DFT results

Calculations on Y2Bi4S9 (space group C2/m) with r²SCAN+rVV10 yield a density of 5.54 g/cm³, an energy above competing phases of 52 meV/atom and a cohesive energy of 4.16 eV/atom. Calculations on La4 O12 Ta1 V1 Zn2 (space group P1̄) with r²SCAN+U yield a density of 7.25 g/cm³ and an energy above competing phases of 23 meV/atom. With DFT-r2SCAN, we obtain for Cr7 Se12 (space group C2/m) a density of 5.27 g/cm³, an energy above competing phases of 25 meV/atom, a cohesive energy of 3.62 eV/atom and a states at Fermi level of 0.17 per eV per atom. With DFT-r2SCAN, we obtain for Mg45 Nd12 Sc1 (space group R3m) a density of 3.17 g/cm³, an energy above competing phases of 35 meV/atom and a states at Fermi level of 0.70 per eV per atom. Calculations on Hf16NiAg8Te7 (space group P4mm) with DFT-r2SCAN yield a density of 10.87 g/cm³, an energy above competing phases of 64 meV/atom, a cohesive energy of 4.96 eV/atom and a states at Fermi level of 0.28 per eV per atom. With DFT-r2SCAN, we obtain for Ca2MgIrO6 (space group P21/c) a density of 5.70 g/cm³, an energy above competing phases of -42 meV/atom and a cohesive energy of 5.31 eV/atom. Calculations on Ir3Si2 (space group P-3m1) with DFT-r2SCAN yield a density of 14.90 g/cm³, a cohesive energy of 6.82 eV/atom and a states at Fermi level of 0.196 per eV per atom. Experiment gives Ir3Si2 (hexagonal, P63/mmc) a density of 15.22 g/cm³. Calculations on Bi1 Lu1 Na2 Te4 (space group P2/c) with r²SCAN+rVV10 yield a density of 6.25 g/cm³, an energy above competing phases of 6 meV/atom and a cohesive energy of 3.49 eV/atom. With DFT-r2SCAN, we obtain for Ba2 Ca3 Cs2 H8 S2 (space group I4/mmm) a density of 3.35 g/cm³, an energy above competing phases of 16 meV/atom and a cohesive energy of 3.11 eV/atom. With DFT-r2SCAN, we obtain for Cu1 Ir1 Nd2 (space group P2₁/m) a density of 9.71 g/cm³, an energy above competing phases of -13 meV/atom and a states at Fermi level of 0.67 per eV per atom. With DFT-PBEsol, we obtain for Ge4 La4 N6 O5 (space group P2₁3) a density of 5.81 g/cm³ and an energy above competing phases of 94 meV/atom. With DFT-r2SCAN, we obtain for Ca2Al2SiO7 (space group P21) a density of 3.06 g/cm³, an energy above competing phases of -1 meV/atom and a cohesive energy of 6.31 eV/atom. Measurements on Ca2Al2SiO7 (gehlenite, P-421m) find a density of 3.04 g/cm³ (specific gravity). With r²SCAN+rVV10, we obtain for PdSe (space group P42/m) a density of 7.78 g/cm³, an energy above competing phases of -15 meV/atom, a cohesive energy of 3.95 eV/atom and a states at Fermi level of 0.05 per eV per atom. In the lab, it shows a density of 7.8 g/cm³. Calculations on B7 Cd1 Hg1 Ti4 Zn2 (space group P3̄m1) with DFT-r2SCAN yield a density of 6.73 g/cm³, a cohesive energy of 5.20 eV/atom and a states at Fermi level of 0.229 per eV per atom. Calculations on O2 Si1 (space group I4̄3m) with DFT-r2SCAN yield a density of 1.77 g/cm³, an energy above competing phases of 16 meV/atom and a cohesive energy of 6.46 eV/atom. Measurements on O2 Si1 (hexagonal quartz-like) find a density of 2.65 g/cm³. Measurements on O2 Si1 (quartz, P3121) find a cohesive energy of 446 kcal/mol, or 6.45 eV per atom (298 K). With DFT-r2SCAN, we obtain for KLaFe4Co2 (space group Amm2) a density of 5.76 g/cm³, an energy above competing phases of 588 meV/atom, a cohesive energy of 3.65 eV/atom and a states at Fermi level of 0.65 per eV per atom. Calculations on Sr3Si2O7 (space group P21/c) with DFT-r2SCAN yield a density of 3.90 g/cm³, an energy above competing phases of 7 meV/atom and a cohesive energy of 6.16 eV/atom. Calculations on Si1 Ti1 Y1 (space group P4/nmm) with DFT-r2SCAN yield a density of 4.41 g/cm³, an energy above competing phases of -34 meV/atom, a cohesive energy of 5.23 eV/atom and a states at Fermi level of 0.40 per eV per atom. Calculations on Au2 Ba2 Pt1 (space group Cmcm) with DFT-r2SCAN yield a density of 9.86 g/cm³, an energy above competing phases of 41 meV/atom, a cohesive energy of 4.13 eV/atom and a states at Fermi level of 0.26 per eV per atom. With DFT-r2SCAN, we obtain for Al1 Fe1 Pt2 (space group I4/mmm) a density of 13.78 g/cm³, an energy above competing phases of 44 meV/atom, a cohesive energy of 5.58 eV/atom and a states at Fermi level of 0.40 per eV per atom. With r²SCAN+rVV10, we obtain for B36 Mg1 N36 (space group P3̄m1) a density of 1.88 g/cm³, an energy above competing phases of 35 meV/atom and a cohesive energy of 6.85 eV/atom. With DFT-r2SCAN, we obtain for Ge1 Ir2 Ni3 Sb1 Zn4 (space group Cmmm) a density of 10.55 g/cm³, a cohesive energy of 3.86 eV/atom and a states at Fermi level of 0.328 per eV per atom. Calculations on Ca1 P2 Si1 (space group I4̄2d) with DFT-r2SCAN yield a density of 2.50 g/cm³, an energy above competing phases of 28 meV/atom and a cohesive energy of 4.18 eV/atom. With DFT-r2SCAN, we obtain for full-Heusler ScPd₂Sn a density of 8.93 g/cm³, an energy above competing phases of -36 meV/atom, a cohesive energy of 4.74 eV/atom and a states at Fermi level of 0.42 per eV per atom. Calculations on Nb3Rh2B4 (space group Immm) with DFT-r2SCAN yield a density of 8.67 g/cm³, an energy above competing phases of 26 meV/atom, a cohesive energy of 6.81 eV/atom and a states at Fermi level of 0.35 per eV per atom. Calculations on Ba1 P2 Si1 (space group I4/mcm) with r²SCAN+rVV10 yield a density of 4.06 g/cm³ and a cohesive energy of 4.31 eV/atom. Calculations on Cs1 Te2 Tl1 (space group C2/c) with r²SCAN+rVV10 yield a density of 5.60 g/cm³, an energy above competing phases of 30 meV/atom and a cohesive energy of 2.71 eV/atom. With r²SCAN+rVV10, we obtain for Al2Te3 (space group Cc) a density of 4.57 g/cm³, an energy above competing phases of -19 meV/atom and a cohesive energy of 3.53 eV/atom. Experimentally, Al2Te3 (phase not stated) has a density of 4.5 g/cm³ (300 K) and a cohesive energy of 3.36 eV per atom (heats of formation). Calculations on Ge1 O3 Zn1 (space group C2/c) with DFT-r2SCAN yield a density of 5.53 g/cm³, an energy above competing phases of 35 meV/atom and a cohesive energy of 4.51 eV/atom. With DFT-r2SCAN, we obtain for Ga1 W3 (space group Pmna) a density of 16.52 g/cm³, an energy above competing phases of 192 meV/atom, a cohesive energy of 6.52 eV/atom and a states at Fermi level of 0.39 per eV per atom. With r²SCAN+rVV10, we obtain for Cd1 Ga2 Se4 (space group R3) a density of 4.98 g/cm³, an energy above competing phases of 27 meV/atom and a cohesive energy of 3.31 eV/atom. In the lab, Cd1 Ga2 Se4 (thiogallate type (defect chalcopyrite), I-4) shows a density of 5.34 g/cm³. Calculations on Nb2 S2 Ta3 Ti2 (space group I4/mmm) with DFT-r2SCAN yield a density of 9.41 g/cm³, an energy above competing phases of 54 meV/atom, a cohesive energy of 6.46 eV/atom and a states at Fermi level of 0.77 per eV per atom.